Computed values

YbTbS₃ in Cmcm was studied in r2SCAN meta-GGA, where its size of the spin moment μS per ytterbium atom with spin-orbit interaction, neglecting the 4f moments on terbium equals 0.62 Bohr magnetons.